Simulation summary

Task: estimate the r2SCAN+rVV10 result for Cs6K7 (P6_3/mmc, #194).
Answer: modulus of elasticity in shear 1 GPa and Young modulus 3 GPa

Task: estimate the r2SCAN meta-GGA result for Al7GaO24Y8 (P-1, #2).
Answer: heat of formation -3.6 eV/atom